GGA-PBEsol gives a neutral O vacancy in hexagonal LaH3O3 (P63/m) (28-atom cell, from the pure elements) a formation energy of 3.98 eV.

HSE predicts that the (110) surface of Ba2Cd (I4/mmm) (11.9 Å film) has a calculated band gap of 0.00 eV.

r2SCAN+SOC predicts that Sn substituting for Al in HfAlC2 (P4/mmm) (1 in 8) has an electronic DOS in a window of about ±0.4 eV centered on the Fermi energy of 0.483 states/eV per atom.

MVS gives a neutral O vacancy (site 2 of 2) in MgMnSe2O8 (I-4m2) (36-atom cell) a cell spin magnetic moment of 14.99 μ_B and a maximum atom-resolved spin moment of 4.592 μ_B.

GGA-PBEsol predicts that a ZrPtSi2(0 0 1) slab (#63) (thickness t = 7.8 Å) has an electronic DOS in a window of about ±0.2 eV centered on the Fermi energy of 0.535 states/eV per atom.

GGA-PBEsol predicts that ordered Sn0.5Ge0.5Se0.5Te0.5 (#160) has a wavenumber of the lowest-lying optical phonon at the Brillouin zone centre (negative if imaginary) of 68.51 cm-1.

BEEF-vdW gives Zn4SeTe2S (Cm) a mean atomic volume of 26.1 Å³/atom.

GGA-PBEsol predicts that Sr2ScBiO6 (#148) has a mean atomic volume of 13.8 Å³/atom.

HSE gives the (001) surface of YAgS2 (C2/m) (12.2 Å film) a conduction band minimum below the vacuum level of 4.10 eV.

PET-MAD-S 1.6 (machine-learned potential) gives a Mg3Au2In(1 1 0) slab (#26) (thickness t = 7.9 Å) a surface energy per unit area of 1.03 J/m².

HSE predicts that Bi substituting for Pb in SrPb2Te3 (C2/m) (1 in 10) (remark: doubtful) has a substitutional energy of 1.43 eV.

HSE gives an ordered Mg0.5Cd0.5S0.75Te0.25(11-20) slab (#156) (thickness t = 6.3 Å) a mean NN distance of 2.477 Å, a film thickness measured between the outermost atomic centers of 5.170 Å and a closest atom–atom distance of 2.355 Å.

r²SCAN predicts that Pd substituting for Pt in Ta3Pt (Pm-3n) (1 in 8) has a unit-cell parameter a of 5.164 Å, an avg. dopant–NN distance (12 neighbors) of 2.889 Å and a ΔV_atom/V_atom of 0.007 %.

SevenNet-0 (machine-learned potential) gives ordered Ba2Zn0.75Hg0.25As0.5P1.5 (#1) a polycrystalline shear modulus in the Voigt-Reuss-Hill approximation of 13.42 GPa, a Young's modulus (Voigt–Reuss–Hill average) of 35.23 GPa, a largest normal-mode wavenumber at the simulation cell's Brillouin-zone center of 266.2 cm-1, a Ba4Hg2AsP3–Ba4Zn2AsP3 mixing energy (P1 endmembers as reference) of 0.833 meV/atom, an isotropic Poisson ratio (VRH) of 0.313 and a longitudinal acoustic velocity (polycrystalline average) of 3.220 km/s.

N12 gives a Sc2CrF8(1 1 0) slab (#12) (thickness t = 15.3 Å) a maximum atom-resolved spin moment of 3.648 μ_B.

r²SCAN predicts that a MnFe3Ni(1 1 0) slab (#107) (thickness t = 9.8 Å) has an electronic DOS in a window of about ±0.2 eV centered on the Fermi energy of 0.667 states/eV per atom, a spin polarisation near the Fermi level of -55.27 % and a maximum atom-resolved spin moment of 3.983 μ_B.

r²SCAN predicts that a neutral Al(Li) center in LiMoOsAl (#216) (32-atom cell, chemical potentials of the pure elements) has a formation energy of 0.19 eV.

LDA gives HfMn2O3 (#190) an electronic DOS in a window of about ±0.4 eV centered on the Fermi energy of 0.536 states/eV per atom, a spin polarisation near the Fermi level of 5.67 % and a maximum atom-resolved spin moment of 3.564 μ_B.

GGA-PBEsol predicts that CdZn3S3Te (Cm) has a bulk elastic modulus of 61 GPa.

HSE gives a (100) thin film of La3Ir (~11 Å thick, outermost La replaced by Y) an electronic DOS in a window of about ±0.2 eV centered on the Fermi energy of 0.962 states/eV per atom.

GGA-PBEsol gives an ordered Sn0.25Ge0.75(11-20) slab (#148) (thickness t = 10.3 Å) an electron work function of 4.52 eV.

GGA-PBEsol predicts that a S(O) center (site 3 of 4) in BaGa4O7 (#15) (sublattice concentration 1/14) has a calculated maximum gap around the Fermi energy of 2.413 eV and a calculated HOMO-LUMO energy gap ΔE_HL of 2.413 eV.

HISS predicts that Hf8C4N (#166) has a mean atomic volume of 14.9 Å³/atom.

HSE12s predicts that an ordered In0.6Al0.4Sb(1 0 0) slab (#119) (thickness t = 9.0 Å) has a calculated band gap of 1.20 eV.

SOGGA gives an YNi4As2(0 0 1) slab (#136) (thickness t = 5.6 Å) an electron work function of 4.09 eV.

rev-vdW-DF2 gives a Br(Se) center (site 1 of 3) in ordered MoSe0.75Te1.25 (#6) (sublattice concentration 1/6) a substitutional energy of 0.77 eV.

MACE-MPA-0+D3(BJ) (machine-learned potential) gives GaS (gallium(II) sulfide) (#12) a polycrystalline shear modulus in the Voigt-Reuss-Hill approximation of 25.02 GPa, a Young's modulus (Voigt–Reuss–Hill average) of 61.35 GPa and an isotropic Poisson ratio (VRH) of 0.226.

MACE-MPA-0 (machine-learned potential) predicts that a P(O) center (site 2 of 3) in Sr3Hf2O7 (#68) (sublattice concentration 1/14) has a substitutional energy of 5.75 eV.

LDA predicts that the (100) surface of IrB (Pnma) (11.5 Å film) (remark: doubtful: it includes the strain energy of another functional's geometry) has a surface energy per unit area of 1.60 J/m².

vdW-DF3-opt1 gives a Zn(Ni) center (site 3 of 4) in MoNi9Al2 (#123) (sublattice concentration 1/36) (remark: doubtful: the average over energy may be far from the value at the Fermi level itself, and can even change the other way) an electronic DOS in a window of about ±0.4 eV centered on the Fermi energy of 0.646 states/eV per atom.

HSE predicts that a HfAuN(0 1 0) slab (#59) (thickness t = 10.1 Å) (remark: doubtful) has an electronic DOS in a window of about ±0.2 eV centered on the Fermi energy of 0.236 states/eV per atom.

r²SCAN gives a Zn(Ga) center (site 1 of 3) in In2Ga5Sb7 (#119) (sublattice concentration 1/10) a substitutional energy of 0.45 eV.